DFT results

crystal & symmetry & case & method & result \\
\hline
Nb$_{2}$O$_{6}$Pb & C2/c & - & HSE & HSE06 lattice thermal conductivity along the most conductive direction at 300 K 3.54 W/(m K) \\
IrRhS$_{3}$ & Pca2$_{1}$ & - & HSE & calculated E$_{gap}$ 1.2 eV \\
Be$_{3}$Co$_{4}$Si & Im-3m & - & r²SCAN & density ρ 6.74 g/cm³; decomposition energy (negative if stable) 12 meV per atom; cohesive energy per atom 4.73 eV/atom; electronic density of states at the Fermi level N(E$_{F}$) 0.32 per eV per atom \\
F$_{3}$Sn & P6/mmm & - & r2SCAN+rVV10 & ω$_{p}$ (E ∥ a) 2.55 eV; Drude plasma frequency for E ∥ b 2.55 eV; ħω_p,c 3.24 eV; max. eigenvalue of the ω$_{p}$ tensor 3.24 eV \\
B$_{2}$CTi$_{2}$ & P6$_{3}$/mmc & - & r²SCAN & shear elastic modulus 234 GPa; elastic modulus 537 GPa \\
La2GaSbO7 & Imma & - & r²SCAN & shear elastic modulus 80 GPa; elastic modulus 208 GPa \\
Cr2MoO6 & P42/mnm & - & r2SCAN+U & total magnetic moment per atom 0.0 μB/atom \\
KCaBrCl4 & Pna21 & - & HSEsol & total magnetic moment per atom 0.0 μB/atom \\
GaP3N6 & P1 & - & r²SCAN & total magnetic moment per atom 0.0 μB/atom \\
matlockite-type BrCaF & - & gap: HSE06, wavelength: 589, thickness: 500 & r2SCAN with independent particles and HSE06's gap, at long wavelengths & n(0) (IPA) 1.76; zero-frequency birefringence at the independent-particle level 0.060 \\
Mg3ZnGe4As8 & P-4 & - & r2SCAN+rVV10 & volume per atom 24 Å³/atom \\
Al$_{2}$O$_{7}$Te$_{2}$ & P-3m1 & - & r²SCAN & ω$_{max}$(Γ) without LO-TO splitting 996 cm⁻¹; dominant Raman peak position (120–400 cm⁻¹ window) 206 cm⁻¹; scattering efficiency S of the strongest band at Raman shifts from 120 to 400 cm⁻¹ 29.1 10⁻⁹ per cm and steradian; integrated intensity of the strongest Raman peak between 120 and 400 cm⁻¹ relative to the whole spectrum 10 %; total Raman efficiency S$_{tot}$ in the 120–400 cm⁻¹ window without LO lines 40.1 10⁻⁹ per cm and steradian \\